When Sr₂Pd₄InBi₃ (space group P-4m2) is calculated with r²SCAN+rVV10, the magnitude of CQ(In) is 112 MHz and the highest zero-field quadrupole resonance frequency of the In nuclei is 18.7 MHz.
When VAt₂ (space group P-3m1) is calculated with r²SCAN+rVV10, the effective mass of holes in the a–b plane is 5.5 m_0 and the hole effective mass along the c axis is 9.7 m_0.